1. PoO(SeO3) in No. 46: r2SCAN shifted to the HSE06 gap+SOC refractive index along the a axis at 589 nm 2.42, refractive index nb at 589 nm 2.23, nc(589 nm) 2.23
2. InGaF4 in No. 63: DFT-r2SCAN bulk modulus of elasticity 38.5 GPa
3. HfTi2Mn9 in No. 12: DFT-r2SCAN magnetic moment per atom 0.00 Bohr magnetons per atom
4. Sr3Nb2O8 in No. 166: DFT-r2SCAN electron band mass 0.46 m₀
5. Sr2AgFe2N3 in C2/c: DFT-r2SCAN average Bader charge of Ag -0.03 e, average Bader charge of Sr 1.48 e, average Bader charge of Fe 0.81 e, average Bader charge of N -1.52 e
6. Zr5Sb3As in No. 193: DFT-r2SCAN single-crystal elastic constant C11 211 GPa, single-crystal elastic constant C12 86.8 GPa, single-crystal elastic constant C13 82.7 GPa, single-crystal elastic constant C33 154 GPa, single-crystal elastic constant C44 58.7 GPa
7. Y5Ga2Bi2 in No. 64: r2SCAN+rVV10 magnetic moment per atom 0.11 Bohr magnetons per atom
8. YHf2Zn9 in R-3m: DFT-r2SCAN Y local moment 0.08 μ_B, Hf local moment 0.44 μ_B
9. Sc2RuAl in No. 123: DFT-r2SCAN single-crystal elastic constant C11 202 GPa, single-crystal elastic constant C12 69.3 GPa, single-crystal elastic constant C13 80.2 GPa, single-crystal elastic constant C33 135 GPa, single-crystal elastic constant C44 77.1 GPa, single-crystal elastic constant C66 73.8 GPa
10. Ba2NF in R3m: DFT-r2SCAN electron effective mass in the ab plane 0.68 m₀, me* along c 0.84 m₀
11. Rb2PtPo2 in Immm: r2SCAN shifted to the HSE06 gap+SOC refractive index along the a axis at 589 nm 4.35, refractive index nb at 589 nm 3.17, nc(589 nm) 2.34
12. Sc2Pt4Al3 in No. 64: DFT-r2SCAN unscreened free-carrier plasma energy ħω_p 3.13 eV, smallest principal value of unscreened ħω_p 2.71 eV, lowest plasmon excitation energy 17.30 eV, negative of the ratio of the real to the imaginary part of the permittivity at 633 nm 0.13, solar absorptivity of the opaque material 43 %, visible light transmittance of a 10 nm film 29 %
13. TiPdZnAl in No. 216: DFT-r2SCAN B0 146 GPa
14. V3O5F in No. 6: r2SCAN+U V/N 10.2 Å³ per atom
15. orthorhombic Co2Si: DFT-r2SCAN electronic density of states at the Fermi level N(EF) 0.47 per eV per atom
16. Tl3Ce2CrSe6 in C2/m: r2SCAN+rVV10 electronic density of states at the Fermi level N(EF) 0.49 per eV per atom